Crystal  Symmetry  System  Theory  Absolute energy difference with respect to the ZrBeSi-type polymorph in the random-phase approximation [meV/atom]
CaNaSb  P-62m  -  derived from the RPA on a second structure type (on r2SCAN's orbitals)  7
CoZrAs  F-43m  type: ZrBeSi  derived from the RPA on a second structure type (on r2SCAN's orbitals)  117
TlAuZr  P4/nmm  -  derived from the RPA on a second structure type (on r2SCAN's orbitals)  37